DFT results

| Formula | Space group | Method | Remark | Energy relative to the composition-weighted average of LaS and LaSe in their Fm-3m forms [meV atom⁻¹] |
|---|---|---|---|---|
| La3SeS2 | Immm, No. 71 | PW91 | doubtful: it includes the strain energy of another functional's geometry | 8.410 |